Cr₂Pt₉Ag (P4/mmm) by DFT (r2SCAN) -> Fermi-level DOS projected onto Cr 3d orbitals (per eV per Cr atom) 1.32, Fermi-level DOS projected onto Pt 5d orbitals (per eV per Pt atom) 1.09, Fermi-level DOS projected onto Ag 4d orbitals (per eV per Ag atom) 0.16